With PET-OMat-S (machine-learned potential), we obtain for monoclinic ordered Ta0.25Nb0.75As0.5P0.5 (Cm) (remark: without LO-TO splitting) a maximum zone-center phonon frequency (no LO-TO splitting) of 388 1/cm.